2H-aluminium nitride, Mg$_{Al}$–B$_{Al}$ complex, charge +1, spin 1, about Cs symmetry, nucleus: Al with 4 N at 1.86 to 1.90 Å, 1.9 Å from the atom with the most spin, mean of 2 alike by HSE06 → ²⁷Al nuclear quadrupole coupling constant (NQCC) 4.09 MHz, EFG asymmetry parameter η 0.58, spin density integrated over the atom's Voronoi cell 0.003 electrons, s contribution to the site's PAW-sphere spin magnetisation -0.003 electrons, atomic p spin population ρ$_{p}$ (PAW sphere) -0.003 electrons, d-orbital spin population in the atom's PAW sphere 0.005 electrons